Calculated properties

At the r²SCAN+rVV10 level, a freestanding Hf0.5Zr0.5O2 membrane with (-111) faces and 6 cation layers, derived from the monoclinic P21/c polymorph (Hf and Zr in alternate planes, bare, doped with 1 La for Hf and 1 interstitial H per 44 Å² cell, dopants in the outermost cation layer) (remark: not checked against measurements) shows a doping reaction energy (reactants: H2O and hexagonal La2O3, by-product: monoclinic HfO2) of -1.864 eV per La and a ΔE_vac(doped) − ΔE_vac(undoped) with ΔE_vac taken as dopant-side face minus far face of -1.28 eV. According to one-shot HSE06 on r²SCAN+rVV10 orbitals and geometries, a freestanding HfO2 membrane with (-111) faces and 6 cation layers, derived from the monoclinic P21/c polymorph (unpassivated, 44 Å² surface cell containing 2 La_Hf and 1 oxygen vacancy, dopants mid-slab) (remark: not checked against measurements) has a La dopant formation energy with hexagonal La2O3 as source and monoclinic HfO2 as sink of 1.082 eV per La.